[MACE-MPA-0+D3(BJ) (machine-learned potential)] CuCrO2 (Cmcm), at 6 GPa (remark: doubtful: it relaxed to a cell whose proportions differ from the given one's by over 8%): maximum zone-centre vibrational frequency of the computational cell = 684.0 cm⁻¹
[PET-MAD-S 1.6 (machine-learned potential)] cubic PtGaGe (F-43m): maximum zone-centre vibrational frequency of the computational cell = 200.2 cm⁻¹
[MACE-MPA-0 (machine-learned potential)] orthorhombic Ca2CoPtN2 (Pmmm): maximum zone-centre vibrational frequency of the computational cell = 863.7 cm⁻¹
[PET-OMat-S (machine-learned potential)] orthorhombic WFe4 (Fmmm): maximum zone-centre vibrational frequency of the computational cell = 285.8 cm⁻¹
[rVV10] Na2H6PtO6 (P-3): maximum zone-centre vibrational frequency of the computational cell = 3375 cm⁻¹
[DFT-PBEsol] tiemannite (mercuric selenide): maximum zone-centre vibrational frequency of the computational cell = 166.4 cm⁻¹
[rVV10] monoclinic HfVI6 (C2/m), +0.75% biaxial strain parallel to (0001): maximum zone-centre vibrational frequency of the computational cell = 203.2 cm⁻¹, largest atomic spin magnetic moment = 2.495 Bohr magnetons, strain energy per atom = 0.422 meV per atom, ⟨σ_∥⟩ (tension positive) = 0.242 GPa
[DFT-HSE06] orthorhombic Cs2Ag2HfS4 (C222): maximum zone-centre vibrational frequency of the computational cell = 372.2 cm⁻¹